## adsorbate-free α-quartz SiO$_{2}$(0001) closed by ≡Si-O-Si≡ bridges, band of the antisymmetric Si-O stretch of O bonded to two Si (one mode per cell) at the reacting site after the step SiMe3(NMe2) → SiMe3* + NMe2*, computational cell 1.4 nm² in area
r2SCAN+rVV10 results
remark: such values missed their lab check in r2SCAN+rVV10; the product may have lower forms
band position (harmonic approximation): 1093 cm-1
harmonic frequency with H replaced by D: 1094 cm-1